Simulation summary

Calculations on CdTe (F-43m) with Li on 3.12% of the Cd sites (4.5×10²⁰ cm⁻³) (periodic array of neutral dopants, at the undoped r2SCAN+rVV10 lattice, no spin-orbit coupling) with TASK on r2SCAN geometries (remark: the same calculation in HSE06 missed its lab check) yield a calculated change in the band gap (undoped host with as many holes in jellium) of 0.016 eV, a rise of the absorption edge (undoped host with as many holes in jellium) of 0.257 eV, an optical effective mass (undoped host with as many holes in jellium) of 0.622 m_e and a unscreened plasma energy (undoped host with as many holes in jellium) of 1.00 eV.

Calculations on mercury-doped InSb (F-43m) with a dopant concentration of 4.5×10²⁰ atoms/cm³ (3.12% of the indium replaced) (non-SOC calculation, ordered array of charge-neutral dopants, undoped r2SCAN+rVV10 cell parameters) with r2SCAN meta-GGA (remark: the same calculation in HSE06 missed its lab check) yield a calculated change in the band gap (undoped host with as many holes in jellium) of 0.004 eV, a rise of the absorption edge (undoped host with as many holes in jellium) of 0.407 eV, an optical effective mass (undoped host with as many holes in jellium) of 0.377 m_e and a unscreened plasma energy (undoped host with as many holes in jellium) of 1.28 eV.